RaB2O4 in R3c / hybrid DFT (HSE06) / calculated smallest direct gap 6.34 eV
MnNi3Al4 in R-3m, neutral Mn-site vacancy / DFT (r2SCAN) / total magnetic moment change ΔM upon vacancy formation 3.84 Bohr magnetons
SrNi3In2 in P6/mmm, (21-30) surface, no spin / DFT (r2SCAN) / E_surf 1.19 J/m2
Mg7Mo8O30(O2) in C2 / r2SCAN+U / average volume per atom 13.7 Å3/atom
Hf2ZrTi2Os5Ir5Al5 in C2 / hybrid DFT (HSE06) / calculated band gap 1.06 eV
manganous fluoride in P-3m1 / r2SCAN+rVV10 / formation energy from the elements -2.82 eV atom⁻¹ [measured: MnF2 (P42/mnm): formation enthalpy = -803 kJ/mol (298 K)]
Bi3GaO6(130) in Cmc2_1 / DFT (r2SCAN) / H adsorption energy at an anion site 0.35 eV
lanthanum orthotellurate in P2/c / DFT (r2SCAN) / formation energy from the elements -2.68 eV atom⁻¹
Sr4GeO6 in R-3c / hybrid DFT (HSE06) / calculated smallest direct gap 4.50 eV
Ti4Al3Si in Pmma / DFT (r2SCAN) / formation energy from the elements -0.47 eV atom⁻¹
X1-holmium oxyorthosilicate / DFT (r2SCAN) / bulk modulus K 154 GPa
Mg2SnSe4 in Imma / r2SCAN+rVV10 / density 4.62 g/cm³ / cohesive energy of the solid 3.54 eV atom⁻¹
Zr2Si2TeSe in P4mm / r2SCAN+rVV10 / density 6.02 g/cm³ / signed distance to the hull of all other phases (positive above) 8 meV atom⁻¹ / cohesive energy of the solid 5.52 eV atom⁻¹ / DOS at the Fermi level 0.12 per eV per atom
Ni9Be3Si4 in P4/mmm / DFT (r2SCAN) / calculated band gap 0.00 eV
Ti2OTe2 in I4/mmm / DFT (r2SCAN) / density 5.19 g/cm³ / cohesive energy of the solid 5.02 eV atom⁻¹
YWB4 in Pbam / r2SCAN+rVV10 / calculated band gap 0.27 eV